Simulation summary

At the HSE06 level, Cl₂Cu₂O₄Sr₂Yb [I4/mmm] shows a largest absolute integrated magnetization in any Yb atomic sphere of 0.97 μ_B and a largest absolute integrated magnetization in any Cu atomic sphere of 0.14 μ_B.